DFT results

When Fe5CoGa2 (space group Pbam) (-1% uniaxial strain along [100]) is calculated with PBEsol, the net magnetic moment is 1.63 μB per atom.

We ran optB86b-vdW on Ta5CoSi2 (space group P-4m2) and found that its density of states within about 0.2 eV of the Fermi level is 0.688 states/eV per atom.